Calculated properties

Formula	System	Theory	Remark	Result
glassy In₂O₃	In atom (neighbours O at 2.07, 2.08, 2.12, 2.17 and 2.21 Å; nearest metal In at 3.12 Å; 2.23 Å from the defect) at an O vacancy (charge +2; the missing O was bonded to 3 In; nearest metals In at 2.0 Å, In at 2.1 Å, In at 2.2 Å, In at 3.4 Å and In at 3.6 Å)	DFT-r2SCAN	not checked against measurements; a learned potential made the glass; without the cell's charged background, about 0.2 eV higher per unit of positive charge; with the core hole its sign may differ	initial-state indium 1s core-electron binding energy minus its mean value in the film without defects 0.03 eV; initial-state In 1s core-level binding energy shift relative to the same atom in the defect-free structure 0.39 eV
homogeneous gas reaction in which ScHCl₂ and SiH₄ swap ligands to yield ScH₂Cl and SiH₃Cl	-	CCSD(T)//ωB97X-D3(BJ)	not checked against measurements	ΔH_r(T = 298 K) 146.6 kJ/mol
interstitially incorporated H close to where the Al₂O₃ film meets the 4H-SiC(0001) substrate	0.4 Å into the amorphous Al2O3 from interface 2, the C face, (000-1), of 4H-SiC against Al2O3, bonded to 1 C at charge +1, bonded to 1 C at charge -1, Fermi level at the VBM of 4H-SiC, against H2 molecules	HISS	one site in one model; not checked against measurements	ΔE_f, charge state +1 -1.78 eV
ZrSiO₄ with an amorphous structure	reaction Si-O + H2 → Si-H + H-O of one molecule with one Si-O bond, at one 1.59 Å bond picked for a low transition state, with the attacked Si bonded to 4 O, and the leaving O to 1 Si and 1 Zr at an angle of 126° to the bond	transition-state theory on r2SCAN+rVV10	not checked against measurements; a learned potential made the glass; other bonds change too; the search is unsure in glasses with a metal; the highest of 2 saddles; the attacked bond doesn't fully break; no tunnelling or back reaction	log10(k/s⁻¹) at 400 °C, with the molecule already next to the bond 1.6; log10 of the reaction rate per bond in s⁻¹ at 400 °C, in equilibrium with the gas at 1 bar -5.3; log10(k/s⁻¹) at 900 °C, with the molecule already next to the bond 5.9; log10 of the reaction rate per bond in s⁻¹ at 900 °C, in equilibrium with the gas at 1 bar -0.3